At the PBEsol level, AgGaOS in P3m1 shows a density of 5.760 g/cm³, a mean distance to the nearest neighbour of 2.147 Å, a lattice constant a of 3.351 Å, a lattice constant c of 6.687 Å and a mean distance from the Ga site to its 4 nearest neighbours of 2.072 Å.

At the PBEsol level, Pb3Si3N8 in C2 shows a density of 7.510 g/cm³, a mean distance to the nearest neighbour of 1.820 Å, a lattice constant a of 9.824 Å, a lattice constant b of 7.190 Å, a lattice constant c of 6.804 Å and a β of the conventional cell of 131.2 °.

In the lab, NiZn (Pm-3m) shows a = 2.92 Å (β, cP2). At the PBEsol level, beta-NiZn in Pm-3m shows a density of 8.966 g/cm³, a mean distance to the nearest neighbour of 2.462 Å, a lattice constant a of 2.843 Å and a mean distance from the Ni site to its 8 nearest neighbours of 2.462 Å.

According to PBEsol, CaCuHfO4 in I4mm has a density of 7.184 g/cm³, a mean distance to the nearest neighbour of 2.028 Å, a lattice constant a of 3.741 Å and a lattice constant c of 11.43 Å.

According to PBEsol, lanthanum titanium trioxide (LaTiO3) in P3m1 has a density of 6.054 g/cm³, a mean distance to the nearest neighbour of 2.148 Å, a lattice constant a of 3.629 Å, a lattice constant c of 5.645 Å and a mean distance from the Ti site to its 4 nearest neighbours of 2.061 Å.

According to PBEsol, ZrTiN2 in P4/mmm has a density of 6.489 g/cm³, a mean distance to the nearest neighbour of 2.197 Å, a lattice constant a of 3.120 Å, a lattice constant c of 4.394 Å and a mean distance from the Zr site to its 6 nearest neighbours of 2.203 Å.

As measured, ScAlO3 (perovskite, Pnma) has a density of 4.28 g/cm³. At the PBEsol level, scandium aluminate (ScAlO3) in R3c shows a density of 4.091 g/cm³, a mean distance to the nearest neighbour of 1.912 Å, a lattice constant a of 5.064 Å, a lattice constant c of 13.15 Å and a mean distance from the Sc site to its 6 nearest neighbours of 2.121 Å.

At the PBEsol level, Cu2MgWO6 in R3 shows a density of 6.884 g/cm³, a mean distance to the nearest neighbour of 1.951 Å, a lattice constant a of 5.085 Å, a lattice constant c of 13.93 Å and a mean distance from the Mg site to its 6 nearest neighbours of 2.098 Å.

At the r2SCAN level, Nb3MoCN3 in Pmm2 shows a density of 8.271 g/cm³, a mean distance to the nearest neighbour of 2.160 Å, a lattice constant a of 3.114 Å, a lattice constant b of 4.352 Å, a lattice constant c of 6.351 Å and a mean distance from the Mo site to its 6 nearest neighbours of 2.227 Å.

At the LDA level, MnFeCo3Pt3 in Pmmm shows a density of 15.03 g/cm³, a mean distance to the nearest neighbour of 2.522 Å, a lattice constant a of 3.617 Å, a lattice constant b of 3.636 Å, a lattice constant c of 7.332 Å and a mean distance from the Pt site to its 12 nearest neighbours of 2.589 Å.

According to PBE, Ta2NbAsO10 in Pm has a density of 5.997 g/cm³, a mean distance to the nearest neighbour of 1.851 Å, a lattice constant a of 3.931 Å, a lattice constant b of 3.801 Å, a lattice constant c of 12.78 Å and a β of the conventional cell of 90.09 °.

At the LDA level, K5SeCl3 in P-62m shows a density of 1.764 g/cm³, a mean distance to the nearest neighbour of 2.962 Å, a lattice constant a of 9.777 Å and a mean distance from the Se site to its 6 nearest neighbours of 3.090 Å.

According to rVV10, AgAuTcCl6 in R3 has a density of 4.984 g/cm³, a mean distance to the nearest neighbour of 2.409 Å, a lattice constant a of 6.447 Å, a lattice constant c of 17.09 Å and a mean distance from the Au site to its 3 nearest neighbours of 2.513 Å.

According to LDA, B2 VRu (biaxially strained by -2% in the (001) plane) has a density of 9.910 g/cm³, a mean distance to the nearest neighbour of 2.550 Å, a shortest distance from Ru to its first shell of neighbours of 2.550 Å, a longest distance from Ru to its first shell of neighbours of 2.550 Å and a strain normal to the (001) plane of 3.212 %.

At the rev-vdW-DF2 level, PbSnSbCl in Amm2 shows a density of 6.636 g/cm³, a mean distance to the nearest neighbour of 3.021 Å, a lattice constant a of 3.548 Å, a lattice constant b of 4.834 Å, a lattice constant c of 14.10 Å and a mean distance from the Cl site to its 4 nearest neighbours of 2.999 Å.

According to PBEsol, strontium iron niobate (Sr2FeNbO6) in P4/mmm has a density of 5.738 g/cm³, a mean distance to the nearest neighbour of 2.092 Å, a lattice constant a of 3.926 Å, a lattice constant c of 7.883 Å and a mean distance from the Sr site to its 12 nearest neighbours of 2.787 Å.

Experimentally, BiFeO3 (R3c) has a density of 8.331 g/cm³ (perovskite, from unit-cell volume) and a = 5.57, c = 13.9 Å (rhombohedrally distorted perovskite, 298 K, hexagonal axes). According to PBE, rhombohedral BiFeO3 in R3c (remark: not the ground state) has a density of 8.360 g/cm³, a mean distance to the nearest neighbour of 2.060 Å, a lattice constant a of 5.570 Å, a lattice constant c of 13.88 Å and a shortest distance from Bi to another atom of 2.360 Å.

According to PBE+D3(BJ), LiPNF in R3m has a density of 2.656 g/cm³, a mean distance to the nearest neighbour of 1.777 Å, a lattice constant a of 2.817 Å, a lattice constant c of 19.35 Å and a mean distance from the P site to its 3 nearest neighbours of 1.851 Å.

According to r2SCAN, AuBSe2 in P3m1 has a density of 7.492 g/cm³, a mean distance to the nearest neighbour of 2.269 Å, a lattice constant a of 3.086 Å, a lattice constant c of 9.830 Å and a mean distance from the Se site to its first shell of neighbours of 2.018 Å.

At the PBE+D3(BJ) level, Li4C2N3F3 in P-62m shows a density of 2.087 g/cm³, a mean distance to the nearest neighbour of 1.579 Å, a lattice constant a of 4.821 Å and a mean distance from the Li site to its 3 nearest neighbours of 2.031 Å.

Experiment gives Li3Bi (Fm-3m) a density of 5.03 g/cm³ (X-ray density). At the r2SCAN level, lithium bismuthide (Li3Bi) in P6_3/mmc shows a density of 4.804 g/cm³, a mean distance to the nearest neighbour of 2.837 Å, a lattice constant a of 6.135 Å, a lattice constant c of 4.873 Å and a mean distance from the Li site to its 12 nearest neighbours of 3.057 Å.

As measured, K3Bi (Fm-3m) has a = 8.805 Å (BiF3 type). As measured, K3Bi (hexagonal, P63/mmc) has a density of 2.98 g/cm³ (calculated (X-ray) density). At the PBEsol level, cubic potassium bismuthide shows a density of 3.465 g/cm³, a mean distance to the nearest neighbour of 3.703 Å, a lattice constant a of 8.552 Å and a mean distance from the K site to its 8 nearest neighbours of 3.703 Å.

At the LDA level, BaCaTi2O6 in I-42m shows a density of 5.265 g/cm³, a mean distance to the nearest neighbour of 2.076 Å, a lattice constant a of 5.453 Å, a lattice constant c of 7.831 Å and a mean distance from the Ba site to its 12 nearest neighbours of 2.751 Å.

At the PBEsol level, AsTe3 in R3m shows a density of 6.915 g/cm³, a mean distance to the nearest neighbour of 2.964 Å, a lattice constant a of 3.998 Å, a lattice constant c of 23.82 Å and a mean distance from the As site to its 6 nearest neighbours of 2.907 Å.

Experiment gives ZnZr2 (I4/mmm) a = 3.3, c = 11.26 Å (MoSi2 type). According to r2SCAN, ZnZr2 in I4/mmm has a density of 6.716 g/cm³, a mean distance to the nearest neighbour of 2.922 Å, a lattice constant a of 3.292 Å, a lattice constant c of 11.31 Å and a mean distance from the Zn site to its 12 nearest neighbours of 3.045 Å.

At the PBEsol level, Al3GaS6 in R3 shows a density of 3.293 g/cm³, a mean distance to the nearest neighbour of 2.372 Å, a lattice constant a of 6.050 Å, a lattice constant c of 16.37 Å and a mean distance from the S site to its 4 nearest neighbours of 2.421 Å.

As measured, CsCl (Pm-3m) has a density of 3.99 g/cm³ (cubic) and a = 4.12 Å. At the r2SCAN level, alpha-CsCl in Pm-3m shows a density of 3.942 g/cm³, a mean distance to the nearest neighbour of 3.585 Å, a lattice constant a of 4.139 Å and a mean distance from the Cl site to its 8 nearest neighbours of 3.585 Å.

According to r2SCAN, InAl2Sb3 in I-4m2 has a density of 4.721 g/cm³, a mean distance to the nearest neighbour of 2.708 Å, a lattice constant a of 4.457 Å, a lattice constant c of 18.91 Å and a mean distance from the In site to its 4 nearest neighbours of 2.810 Å.

According to PBE, YScIn2N4 in P1 has a density of 6.631 g/cm³, a mean distance to the nearest neighbour of 2.296 Å, a lattice constant a of 5.750 Å, a lattice constant b of 6.683 Å and a lattice constant c of 6.699 Å.

According to PBEsol, HgAlGaSe4 in I-4 has a density of 5.745 g/cm³, a mean distance to the nearest neighbour of 2.445 Å, a lattice constant a of 5.716 Å, a lattice constant c of 10.85 Å and a mean distance from the Hg site to its 4 nearest neighbours of 2.648 Å.

According to PBE, RbKLa2Se4 in C2/m has a density of 4.408 g/cm³, a mean distance to the nearest neighbour of 3.137 Å, a lattice constant a of 15.88 Å, a lattice constant b of 4.465 Å, a lattice constant c of 7.735 Å and a β of the conventional cell of 99.29 °.

At the PBEsol level, Zr2SSe3 in C2 shows a density of 4.061 g/cm³, a mean distance to the nearest neighbour of 2.474 Å, a lattice constant a of 8.226 Å, a lattice constant b of 10.92 Å, a lattice constant c of 8.220 Å and a β of the conventional cell of 90.10 °.